We ran GGA-PBEsol on CaFe2B2 (#139) and found that its DOS near EF (about ±0.4 eV) is 0.717 states/eV per atom, its isotropic shear modulus μ (Hill approximation) is 62.69 GPa, its VRH Young's modulus is 152.5 GPa, its highest phonon frequency at q = 0 for the cell used in the calculation is 655.3 cm^-1, its largest local magnetic moment (spin contribution) is 0.793 μB and its magnetocrystalline anisotropy energy (MAE, easy axis positive) is 0.006 meV atom⁻¹.

When PuIn3 (P4/mmm) (+2.4% biaxial strain in the (001) plane) is calculated with WC (remark: not the ground state), the DOS near EF (about ±0.4 eV) is 2.032 states/eV per atom and the largest local magnetic moment (spin contribution) is 5.114 μB.

We ran r²SCAN on Ti6Fe5Al (#71) and found that its volume per atom is 13.2 A^3/atom.

When Fe5Ga2Sn (I4/mmm) is calculated with GGA-PBEsol, the E_form is -0.03 eV/atom.